Calculated properties

DFT-r2SCAN predicts that tetragonal NdTiGe (P4/nmm, tetragonal) has a mean interband ε2 from 800 to 2500 nm of 17. r²SCAN+rVV10 predicts that monoclinic La4AuAsS2 (P2/m, monoclinic) has a mean interband ε2 from 800 to 2500 nm of 23. DFT-r2SCAN predicts that tetragonal Ti4Ir5Ga (P4/mmm, tetragonal) has a mean interband ε2 from 800 to 2500 nm of 19. DFT-r2SCAN gives monoclinic Rh3PtGe4 (Pm, monoclinic) a mean interband ε2 from 800 to 2500 nm of 12. DFT-r2SCAN predicts that tetragonal CaIr4B4 (P42/n, tetragonal) has a mean interband ε2 from 800 to 2500 nm of 15. DFT-r2SCAN predicts that hexagonal Ni2SnTe (P-6m2, hexagonal) has a mean interband ε2 from 800 to 2500 nm of 31. DFT-r2SCAN predicts that monoclinic Pd2Pt5Zn2 (C2/m, monoclinic) has a mean interband ε2 from 800 to 2500 nm of 64. DFT-r2SCAN gives orthorhombic HfRu4Al3 (Pmmm, orthorhombic) a mean interband ε2 from 800 to 2500 nm of 22. DFT-r2SCAN predicts that Y2Rh2Zn (Immm) has a mean interband ε2 from 800 to 2500 nm of 29. DFT-r2SCAN gives monoclinic Ba2GeSi2 (C2/m, monoclinic) a mean interband ε2 from 800 to 2500 nm of 21. DFT-r2SCAN gives Rh5Zn2Al (I4/mmm) a mean interband ε2 from 800 to 2500 nm of 53. DFT-r2SCAN gives tetragonal SrCoAl6 (P4/mmm, tetragonal) a mean interband ε2 from 800 to 2500 nm of 32. DFT-r2SCAN gives tetragonal MgPd2Au6 (P42/mnm, tetragonal) a mean interband ε2 from 800 to 2500 nm of 37. DFT-r2SCAN predicts that tetragonal NiPdAs (P4/nmm, tetragonal) has a mean interband ε2 from 800 to 2500 nm of 26. DFT-r2SCAN predicts that Nb5MoMn4 (P4/mmm) has a mean interband ε2 from 800 to 2500 nm of 31. DFT-r2SCAN gives tetragonal Y2Ru5SnB2 (P4/mbm, tetragonal) a mean interband ε2 from 800 to 2500 nm of 34. DFT-r2SCAN predicts that orthorhombic Rh5Al2As (Pbam, orthorhombic) has a mean interband ε2 from 800 to 2500 nm of 36. DFT-r2SCAN predicts that orthorhombic HfZrP (Pnma, orthorhombic) has a mean interband ε2 from 800 to 2500 nm of 31. DFT-r2SCAN predicts that NdIrP (I41md) has a mean interband ε2 from 800 to 2500 nm of 25. DFT-r2SCAN gives Ca2Rh3Si5 (C2/c) a mean interband ε2 from 800 to 2500 nm of 37. DFT-r2SCAN predicts that Zr2MoGe6 (C222) has a mean interband ε2 from 800 to 2500 nm of 35. DFT-r2SCAN gives Ti2Pd3Cu3 (R32) a mean interband ε2 from 800 to 2500 nm of 15. r²SCAN+rVV10 predicts that orthorhombic TaNi2TeSe (Pnma, orthorhombic) has a mean interband ε2 from 800 to 2500 nm of 12. DFT-r2SCAN predicts that orthorhombic Zr3RhPt2Zn2Al (Amm2, orthorhombic) has a mean interband ε2 from 800 to 2500 nm of 34. DFT-r2SCAN predicts that tetragonal BaRh4Ge6 (I-42m, tetragonal) has a mean interband ε2 from 800 to 2500 nm of 16. DFT-r2SCAN predicts that tetragonal Sr2Ni3ZnAs4 (P-4m2, tetragonal) has a mean interband ε2 from 800 to 2500 nm of 28. r²SCAN+rVV10 predicts that orthorhombic Ba2Ge2Bi (Cmmm, orthorhombic) has a mean interband ε2 from 800 to 2500 nm of 18. DFT-r2SCAN predicts that tetragonal Sc4PdPt3 (P4/mmm, tetragonal) has a mean interband ε2 from 800 to 2500 nm of 12. DFT-r2SCAN gives trigonal Ti6Pb2O (P-3m1, trigonal) a mean interband ε2 from 800 to 2500 nm of 40. DFT-r2SCAN predicts that YSc2Pd9 (P4/mmm) has a mean interband ε2 from 800 to 2500 nm of 8.0. DFT-r2SCAN predicts that tetragonal HoRu2P2 (I4/mmm, tetragonal) has a mean interband ε2 from 800 to 2500 nm of 22. DFT-r2SCAN gives BiRh2O5 (Pnma) a mean interband ε2 from 800 to 2500 nm of 8.8.